{"formula": "Ge", "case": "complex of the vacancy and nitrogen at a substitutional site, at the measured lattice, charge 0, spin 1/2, about Cs symmetry, nucleus: Ge with 4 Ge at 2.45 to 2.46 Å, 4.13 Å from the atom with the most spin", "xc": "PBEsol on HSE06 geometries", "remark": "probably depends on the cell's size; sensitive to the k-mesh; rough, as it's sensitive to the k-mesh; the isotropic part lacks core polarization", "isotropic ⁷³Ge hyperfine coupling a [MHz]": -5.05, "axial ⁷³Ge hyperfine coupling b (A∥ = a + 2b) [MHz]": -1.82}